First-principles data

AlB2-type NbB₂ (space group P6/mmm) was studied in BEEF-vdW, where its bulk modulus equals 288 GPa.

HfZrTiRuN₄ (space group P2/m) (1 + 1 superlattice) was studied in PET-MAD-S 1.6 (machine-learned potential), where its bulk modulus equals 248 GPa.

ScCo2AlGa (space group Cmmm) (1 + 1 superlattice) was studied in PET-OMat-S (machine-learned potential), where its bulk modulus equals 116 GPa.

wurtzite SiC was studied in GFN1-xTB (tight binding), where its bulk modulus equals 203 GPa. Experimentally, SiC (β (3C), F-43m) has a bulk modulus of 225 GPa (298 K, from elastic constants).

TaNbMn2Ni4 (space group P4/mmm) (1 + 1 superlattice) was studied in PET-OMat-S (machine-learned potential), where its bulk modulus equals 121 GPa.

Within PET-OMAD-S (machine-learned potential), TiNbPd₄Al₂ (space group P3̄m1) (2 + 2 superlattice) is found to have a bulk modulus of 165 GPa.

Sr₂InSi (space group Amm2) was studied in PET-OMAD-S (machine-learned potential), where its bulk modulus equals 34 GPa.

Ti₄CrMoCo₂ (space group P4/mmm) (1 + 1 superlattice) was studied in MACE-MPA-0 (machine-learned potential), where its bulk modulus equals 163 GPa.

Within PET-OMat-S (machine-learned potential), Sn₃Pb₃SeSTe₄ (space group Pm) (1 + 1 superlattice) is found to have a bulk modulus of 32 GPa.

AlAg (space group P3̄m1) (2 + 2 superlattice) was studied in HSE06 hybrid DFT, where its bulk modulus equals 86 GPa.

Within PET-OMAD-S (machine-learned potential), LaYCd₆ (space group P4/mmm) (1 + 1 superlattice) is found to have a bulk modulus of 56 GPa.

Within PET-OMAD-S (machine-learned potential), Cd₂Ti₄SiC (space group P2/m) (1 + 1 superlattice) is found to have a bulk modulus of 84 GPa.

NiGe₂ (space group Fm3̄m) was studied in r2SCAN meta-GGA, where its bulk modulus equals 123 GPa.

Rb₂CaMgSb₂ (space group P4̄m2) was studied in PET-OMat-S (machine-learned potential), where its bulk modulus equals 19 GPa.

Rh₂Ag (space group P3̄m1) was studied in r2SCAN meta-GGA, where its bulk modulus equals 195 GPa.

CsAg2I2Br (space group Cmcm) was studied in SevenNet-l3i5 (machine-learned potential), where its bulk modulus equals 6 GPa.

Within SevenNet-0 (machine-learned potential), WPtRhCo (space group Ama2) (1 + 1 superlattice) is found to have a bulk modulus of 241 GPa.

Within SevenNet-0 (machine-learned potential), ordered TiFeNiGa₀.₅Al₀.₅ (space group P4̄m2) is found to have a bulk modulus of 183 GPa.

Within r2SCAN meta-GGA, ordered RbSr₀.₅Ca₀.₅P (space group P4̄m2) is found to have a bulk modulus of 23 GPa.

Within MACE-MPA-0 (machine-learned potential), CoPtCu (space group C2/m) is found to have a bulk modulus of 185 GPa.

W₂IrRh (space group Pmma) (1 + 1 superlattice) was studied in PET-OMat-S (machine-learned potential), where its bulk modulus equals 295 GPa.

Sc₂VPO₈ (space group P2/c) (2 + 2 superlattice) was studied in CHGNet 0.3.0 (machine-learned potential), where its bulk modulus equals 151 GPa.

AgCu (space group R3̄m) was studied in EAM (force field), where its bulk modulus equals 114 GPa.

Within r2SCAN meta-GGA, YBiO₃ (space group P3m1) (1 + 1 superlattice) is found to have a bulk modulus of 127 GPa.